Simulation summary

crystal & symmetry & case & experiment & functional & remark & result \\
\hline
ScPtCu2 & Pmmn & - & - & r2SCAN & - & magnetization M 0.0 Bohr magnetons per atom \\
luzonite AlAs$_{4}$Ga$_{3}$ & - & - & Ga0.75Al0.25As (alloy, F-43m): band gap = 1.81 eV (film, 300 K, direct, reflectivity) & HSE06 & - & theoretical band gap 1.6 eV \\
tetragonal Cu$_{6}$ScSi$_{2}$ & P4/mmm & - & - & Meep, on r2SCAN & - & wire-grid polarizer extinction ratio at 193 nm 17.2 dB; transmission of the wire grid at 193 nm 28 % \\
calcite-type GaBO3 & R-3c & - & - & Boltzmann equation in r2SCAN & - & relative coherence contribution to the lattice thermal conductivity at room temperature (BTE, r2SCAN) 2.00 %; r2SCAN Boltzmann-transport lattice thermal conductivity anisotropy (highest/lowest direction) at room temperature 1.04; lattice thermal conductivity along the least conductive direction at room temperature (BTE, r2SCAN) 16.93 W/m·K; mean phonon Γ/ω at room temperature (r2SCAN BTE) 1.10 %; average lattice thermal conductivity at room temperature from the Boltzmann transport equation with r2SCAN 17.13 W/m·K; isotropically averaged lattice contribution to the thermal conductivity for a crystallite size of 20 nm at room temperature (DFT, r2SCAN) 6.81 W/m·K \\
trigonal CNTi$_{6}$ & P$\bar{3}$1c & - & - & r2SCAN, for the best-conducting or the mean polarisation & above a zero of ε1 at 0.16 eV that is too damped to count & ħω_p of the lowest plasmon (most conductive polarisation or polarisation average) 17.30 eV \\
tetragonal Hf$_{2}$Ni$_{3}$ & I4/mmm & - & - & r2SCAN+rVV10 & the magnetic order is undecided & magnetization M 0.0 Bohr magnetons per atom \\
tetragonal zinc indate & P4$_{1}$22 & - & - & r2SCAN & - & heat of formation -1.7 eV/atom \\
La2S3 & P21/m & - & - & r2SCAN & - & κ$_{L}$ along the highest-κ direction at room temperature (r2SCAN, BTE) 2.96 W/m·K \\
tetragonal Cu$_{4}$Ni$_{3}$ & I4/mmm & - & - & r2SCAN, from the Fermi surface & - & average plasma frequency ω$_{p}$ 6.08 eV \\
Ba3CeTe7 & Imm2 & - & - & r2SCAN+rVV10 & - & κ$_{L}$ along the highest-κ direction at room temperature (r2SCAN, BTE) 0.74 W/m·K \\
orthorhombic NiSc$_{2}$Si & Amm2 & - & - & r2SCAN+rVV10 & - & D$_{calc}$ 4.24 g cm⁻³; signed distance to the hull of all other phases (positive above) 62 meV per atom; E$_{coh}$ per atom 5.23 eV/atom; N(E$_{F}$) 0.51 per eV per atom \\
rhombohedral B$_{2}$GeNiO$_{6}$ & R$\bar{3}$ & - & - & HSE06 & without scattering by spins & HSE06 lattice thermal conductivity in the a direction at room temperature from the phonon BTE 21.58 W/m·K; lattice thermal conductivity along the b axis at room temperature from the Boltzmann transport equation with HSE06 21.58 W/m·K; c-axis κ$_{l}$ at room temperature obtained by solving the BTE at the HSE06 level 15.50 W/m·K; HSE06-BTE average κ$_{lat}$ at room temperature with no isotope scattering 20.22 W/m·K; HSE06 BTE lattice thermal conductivity κ$_{L}$ in the best-conducting direction at room temperature 21.58 W/m·K \\
monoclinic Mg$_{2}$O$_{3}$V & C2/m & - & - & Meep, on r2SCAN+U with the gap of HSE06 & - & wire-grid polarizer extinction ratio at 193 nm 1.1 dB; transmission of the wire grid at 193 nm 90 % \\
layered perovskite distrontium ruthenate & - & - & - & r2SCAN & the magnetic order is undecided & maximum on-site magnetic moment 1.09 μ_B; μ$_{0M}$ 0.24 T; abs(P(E$_{F}$)) 99 %; energetic preference for ferromagnetism over the lowest-lying alternative ordering 3 meV per magnetic atom \\
orthorhombic BiS$_{3}$Sc & Pnma & temperature: 300 & - & r2SCAN+rVV10 & - & κ$_{L}$ along the highest-κ direction at room temperature (r2SCAN, BTE) 5.55 W/m·K; direction-averaged phonon thermal conductivity of the isotopically pure crystal at room temperature from the Boltzmann transport equation with r2SCAN 2.88 W/m·K; fractional four-phonon contribution to the inverse lifetime of heat-carrying phonons at room temperature from Boltzmann transport theory at the r2SCAN level 9.7 %; κ-weighted median phonon MFP (r2SCAN, BTE, 300 K) 20.6 nm; lattice thermal conductivity κ$_{a}$ at room temperature from r2SCAN BTE calculations 1.72 W/m·K; κ$_{L}$ along b at room temperature (r2SCAN, phonon BTE) 5.55 W/m·K \\
Mn3TeO6 & R-3 & - & - & Boltzmann equation in r2SCAN & - & relative coherence contribution to the lattice thermal conductivity at room temperature (BTE, r2SCAN) 14.78 %; mean phonon Γ/ω at room temperature (r2SCAN BTE) 3.44 % \\
orthorhombic MgO$_{5}$V$_{2}$ & Cmcm & - & - & HSE06 & - & theoretical direct band gap 3.88 eV; D$_{calc}$ 3.40 g cm⁻³; signed distance to the hull of all other phases (positive above) -3 meV per atom \\
NdGaO3 & Pnma & - & - & HSE06, on the structure from r2SCAN, of the electrons alone, at long wavelengths & - & HSE06 birefringence 0.033; refractive index n (HSE06) 2.060 \\
Zr5Ge3 & P63/mcm & - & density = 7.29 g/cm³ (Mn5Si3 type, x-ray density) & r2SCAN & - & D$_{calc}$ 7.04 g cm⁻³; signed distance to the hull of all other phases (positive above) -13 meV per atom; E$_{coh}$ per atom 5.88 eV/atom; N(E$_{F}$) 0.42 per eV per atom \\
CdBeSi2P4 & I-4 & - & - & HSE06 & - & theoretical band gap 2.0 eV \\
PbBe2GeSb4 & I-4 & - & - & r2SCAN & - & incompressibility 52 GPa \\
triclinic Bi$_{14}$MoO$_{24}$ & P1 & - & - & r2SCANh & - & magnetization M 0.0 Bohr magnetons per atom \\
La3Al2 & Immm & (013) surface & - & r2SCAN & - & specific surface energy 0.9 J/m² \\
orthorhombic GeTe$_{4}$U & Cmc2$_{1}$ & - & - & r2SCAN & - & maximum on-site magnetic moment 2.14 μ_B; μ$_{0M}$ 0.00 T; energetic preference for ferromagnetism over the lowest-lying alternative ordering -2 meV per magnetic atom \\
orthorhombic chromium orthovanadate & - & (1 1 1)-oriented surface & - & r2SCAN & - & specific surface energy 1.1 J/m² \\
rhombohedral Ge$_{5}$Te$_{6}$ & R$\bar{3}$m & (0001)-oriented surface & - & r2SCAN & - & work function 4.9 eV \\
A15 Mo3Si & Pm-3n & - & - & r2SCAN & - & signed spin polarisation of the current (majority +, minority −) 0.00 %; lowest plasma frequency ω$_{p}$ along any direction 5.75 eV; maximum directional plasma frequency ω$_{p}$,max 5.75 eV; ρ × λ 9.7 10⁻¹⁶ Ω m²; resistivity × electron MFP, best axis 9.7 10⁻¹⁶ Ω m²; ρλ figure of merit along the least favorable axis 9.7 10⁻¹⁶ Ω m² \\
tetragonal Cl$_{4}$HgSr & I4$_{1}$/a & - & - & Boltzmann equation in r2SCAN & - & mean relative phonon linewidth at room temperature (r2SCAN) 11.2 % \\
KAg4In8 & I4/mmm & - & - & r2SCAN & - & incompressibility 51 GPa \\
orthorhombic PtSn$_{4}$ & Ccce & - & - & PBEsol & - & incompressibility 73 GPa \\
triclinic Ag$_{2}$CuO$_{4}$P & P1 & - & - & HSE06 & - & magnetization M 0.0 Bohr magnetons per atom \\
orthorhombic AgCrS$_{2}$Se$_{2}$Sn & Imm2 & - & - & r2SCAN & - & D$_{calc}$ 5.34 g cm⁻³; signed distance to the hull of all other phases (positive above) 12 meV per atom; E$_{coh}$ per atom 3.54 eV/atom \\